First-principles data

a Si dangling bond (backed by two Si and one O) near the interface of HfO2/SiO2 on Si(001) (model 2), 0.5 Å into the Si from interface 1, the upper (001) face of Si against SiO2, total charge -1, reaction: Si-H + H in a bond of the channel → bare Si + H2
functional: HSE06 + transition-state theory with a kT/h prefactor
remark: one path at one site in one model; the bonds that change differ from those named; an end point may not be fully relaxed; the products have a lower arrangement; this method missed its lab check
log10 of the zero-point-corrected reverse rate per second (at 125 °C): 0.8
log10 of the zero-point-corrected reverse rate per second (at 400 °C): 6.0

trivalent Ge center back-bonded to two Ge atoms and one O atom near the Ge(001)/HfO2 interface, 0.4 Å into the Ge from interface 2, the lower (001) face of Ge against HfO2, total charge -1, reaction: Ge-H + H in a bond of the channel → bare Ge + H2
functional: HISS + transition-state theory with a kT/h prefactor
remark: one path at one site in one model; the bonds that change differ from those named; may include a change elsewhere in the stack; the products have a lower arrangement; not checked against measurements
log10 of the zero-point-corrected reverse rate per second (at 125 °C): -5.3
log10 of the zero-point-corrected reverse rate per second (at 400 °C): 2.4

an O vacancy near the interface of monoclinic HfO2(001) on amorphous SiO2, 6.0 Å into the amorphous SiO2 from interface 1, total charge 0, reaction: Si-Si + HCl → Si-Cl + H-Si
functional: RPBE + transition-state theory with a kT/h prefactor
remark: one path at one site in one model; not checked against measurements
log10 of the zero-point-corrected reverse rate per second (at 125 °C): -8.4
log10 of the zero-point-corrected reverse rate per second (at 400 °C): 0.5

near-interface Ga dangling bond with three N back-bonds at SiO2 on both polar faces of GaN, 0.7 Å into the GaN from interface 1, the Ga face, (0001), of GaN against SiO2, total charge 0, reaction: among the atoms of Ga-H + H′2, a step that breaks Ga-O, Ga-H and H-H and forms Ga-H and H-H
functional: RPBE + transition-state theory with a kT/h prefactor
remark: one path at one site in one model; a more direct path may be much lower; the products have a lower arrangement; not checked against measurements
log10 of the zero-point-corrected reverse rate per second (at 125 °C): 11.0
log10 of the zero-point-corrected reverse rate per second (at 400 °C): 12.0

V_O near the a-Y2O3/a-SiO2 interface, 1.3 Å into the amorphous Y2O3 from interface 1, total charge 0, reaction: among the atoms of the O vacancy + H2, a step that breaks Y-O, Y-H, Y-O and Y-H and forms Y-H, Y-O, Y-H and Y-H
functional: r2SCAN + transition-state theory with a kT/h prefactor
remark: one path at one site in one model; a more direct path may be much lower; an end point may not be fully relaxed; more than one step, with one saddle converged; the path dips below its end; not checked against measurements
log10 of the zero-point-corrected reverse rate per second (at 125 °C): -2.8
log10 of the zero-point-corrected reverse rate per second (at 400 °C): 3.9